First-principles data

## BiNi [Cmcm], V(Ni)⁰, under nickel-rich conditions
DFT-r2SCAN results
unrelaxed defect formation energy: -0.24 eV
total magnetic moment change ΔM: 0.0 Bohr magnetons

## HgCsGeSe3 [C2/m], V(Cs)⁰, under cesium-rich conditions
r2SCAN+rVV10 results
unrelaxed defect formation energy: 4.27 eV